First-principles data

formula & system & method & remark & harmonic wavenumber [cm-1] \\
\hline
amorphous SiO₂ surface model (OH coverage = 4.1 nm⁻²) & band of the torsion of CH3 bonded to N (mixed with the antisymmetric Hf-N stretch of N bonded to two C and Hf; rock of CH3 bonded to N; one mode per cell) at the reacting site before the step O-H* + O-Hf(C5H5)(NMe2)2* → (O)2Hf(C5H5)(NMe2)* + HNMe2 (earlier: HfCp(NMe2)3 binds at O-H and loses NMe2 as HNMe2), cell area 1.5 nm² & PBEsol & such values missed their lab check in r2SCAN+rVV10; one small patch, and a learned potential made the glass & 315 \\